DFT results

gas-phase dissociation BMe2(dmae) → BMe2 + dmae, dmae: 2-dimethylaminoethoxo / r²SCAN-D4//ωB97X-D3(BJ) (remark: not checked against measurements) / ΔE_diss(0 K) 5.34 eV
α-cristobalite SiO2(101) with 4.9 single silanols per nm², Cl atom (bonded to Ta; Cl-Ta 2.25 Å) of intact adsorbed TaCl5, coverage 0.61 per nm² / r²SCAN ΔSCF on r²SCAN+rVV10 geometries (remark: not checked against measurements) / ΔBE Cl 2p3/2 vs. gaseous TaCl5 reference averaged over 5 Cl atoms bonded to Ta -0.64 eV / initial-state term of the Cl 2p3/2 core-level binding-energy shift relative to Cl with an Ta neighbour in gaseous TaCl5, averaged over 5 such atoms 0.01 eV / screening contribution to the Cl 2p3/2 CLS with respect to Cl bonded to Ta in TaCl5(g), averaged over 5 such reference atoms -0.65 eV
fluorinated monoclinic HfO2(-111), with 18.3 F per nm², Zn atom (bonded to 2 C) of intact adsorbed ZnEt2, coverage 0.76 per nm² / r²SCAN+rVV10 (remark: the surface is metastable, as it has a lower form; a bond of the surface opens) / length of the shortest zinc–carbon bond 1.92 Å / longest Zn-C bond distance 1.96 Å / z coordinate relative to the highest non-hydrogen atom of the slab without adsorbate 1.6 Å
SiHCl3(ads) → SiCl3(ads) + H(ads) on MoSi2(112) (tetragonal, Si termination, I precoverage 5.6 nm⁻²), 1.24 nm² cell / harmonic transition-state theory on optB88-vdW//rev-vdW-DF2 (remark: the same calculation in rev-vdW-DF2 missed its lab check on clean surfaces' barriers; the surface itself rearranges; the barrier may be too high, as the path starts above the reactants' lowest state; the layer rearranges into a higher form than its reference, and a lower one may exist; the search may have missed a lower arrangement of the layer; may be too fast, as any rise to the separated fragments isn't counted) / lg(k_fwd/s⁻¹) at 200 °C -10.8 / lg(k_fwd/s⁻¹) at 300 °C -6.8 / lg(k_fwd/s⁻¹) at 400 °C -3.9
hexagonal Ti5Si3 in P63/mcm, no. 193, pair made of an interstitial C atom and a vacancy on the Ti sublattice, vacancy on the 4d Ti site / PBEsol + defect scattering theory (remark: not checked against measurements; only the initial slope, as a whole at.% may add far less; only metastable, as the same atoms are lower as a pair) / isotropic average of the dilute-limit defect resistivity per at.% 116 μΩ cm per at.%
C on Si's site with added F near the interface of SiO2 on the polar faces of 4H-SiC, 5.8 Å into the 4H-SiC from interface 1, the Si face, (0001), of 4H-SiC against SiO2 / TASK (remark: one site in one model; the same calculation in HSE06 missed its lab check) / E(+1/-1) − E_V in terms of the 4H-SiC valence band edge 1.51 eV
hydroxylated anatase TiO2(001) surface (4.7 terminal OH/nm²), surface O atom (bonded to Ti, and to Ta of the adsorbate; accepting an H bond from O; 0.3 Å above the adsorbate-free surface's top heavy atom) beside reacted Ta(NMe2)5 (turned into C10H31N5Ta (with H from the slab, on O)), coverage 0.78 per nm² / r²SCAN on r²SCAN+rVV10 geometries (remark: the real surface's full reconstruction is left out; other products may be lower) / ground-state partial charge on O from Bader analysis -1.16 e / atoms-in-molecules (AIM) charge on O with the core vacancy present and its charge counted -0.74 e
the reaction Mo((CH3)3CN)2(NH3)* → Mo((CH3)3CNH)((CH3)3CN)(NH2)* on Mo/N-terminated β-Mo2N(001) / harmonic transition-state theory on rev-vdW-DF2 (remark: this method missed its lab check on barriers; the program warned about an electronic state) / lg(k_fwd/s⁻¹) at 200 °C 3.4 / lg(k_fwd/s⁻¹) at 300 °C 4.9 / lg(k_fwd/s⁻¹) at 400 °C 5.9 / log10(k_−1/s⁻¹), reverse step, T = 300 °C 2.3